formula, case, functional, remark, ¹⁷O quadrupolar coupling constant C_Q [MHz], asymmetry ηQ of the quadrupole coupling tensor
amorphous InGaZnO4, "O atom (bonded to 1 Ga and 3 Zn; 3.22 Å from the defect) at interstitial H (charge +1; as a hydroxyl; nearest metals Ga at 2.3 Å, Zn at 2.4 Å, Zn at 2.6 Å, In at 2.8 Å and In at 2.8 Å)", DFT-r2SCAN, such values missed their lab check; a learned potential made the glass; includes a lasting rearrangement of the glass, -3.85, 0.53